A neutral Sb-site vacancy in FrSbO₃ (#2) (30 atoms/cell) was studied in HSE06, where its average outward displacement of the defect's nearest neighbors equals 0.186 angstrom and its maximum atomic displacement in the host lattice equals 0.360 angstrom.

The (001) surface of VSn (I4/mmm) (22.3 Å film) was studied in LDA, where its near-Fermi-level density of states (DOS, window half-width ≈ 0.2 eV) equals 0.701 states/eV per atom.

Ti incorporated on the Sc sublattice (11-fold site) in Sc₆RuP₂ (#157) (on 1 of 18 sublattice sites) was studied in r2SCAN+SOC (remark: doubtful: it includes the strain energy of another functional's geometry), where its energy of substitution equals 0.5 eV.

Within HSE06, In₅GaAs₂Sb₄ (#5) (remark: doubtful: it includes the strain energy of another functional's geometry) is found to have an E_f of -0.3 eV atom⁻¹.

Within PBEsol, BaSr₂Si₃O₉ (#160) is found to have a calculated band gap of 4.1 eV.

Cu incorporated on the Zn sublattice (site 2 of 3) in wadsleyite-type Zn₂SiO₄ (on 1 of 8 sublattice sites) was studied in BEEF-vdW (remark: doubtful: it includes the strain energy of another functional's geometry), where its energy of substitution equals 2.2 eV.

Within r²SCAN, a neutral O interstitial in Ti4NiAgAl6 (Imm2) (24-atom cell, from the pure elements) is found to have an E_f of -2.8 eV.

Within HSE06, a (001) slab of Ta₆W₅Al (#71) (film 6.8 angstroms in thickness) is found to have a work function Φ of 5.1 eV.